Simulation summary

Compound  Space group  Functional  Remark  Result
orthorhombic Bi3 O7 Sb1  C2221, No. 20  r2SCAN  -  mean electron mass 0.57 m_e
BaAu2GeTe2Se2  C2  r²SCAN+rVV10  elastically unstable  elastic constant (C46) -6.0 GPa